Calculated properties

Mg<sub>2</sub>InSbN<sub>4</sub> in Pmn2<sub>1</sub>, orthorhombic / PBEsol / V/N: 13.9 Å^3/atom